Simulation summary

With DFT (r2SCAN), we obtain for WC (P-6m2) (WC-type structure, in biaxial tension in (0001), equal strains in the plane, free along its normal) (remark: past the first instability in r2SCAN) a normal stress σ along the in-plane [21̄1̄0] direction at the highest point of the stress-strain curve (σ > 0 in tension) of 72.6 GPa, an in-plane normal stress component orthogonal to [21̄1̄0] at the stress maximum (positive if tensile) of 72.6 GPa, a shortest interatomic distance d(W–C) at the highest stress for pairs that were neighbours before straining of 2.4 Å and a length of the longest original W–C bond at the stress maximum of 2.40 Å.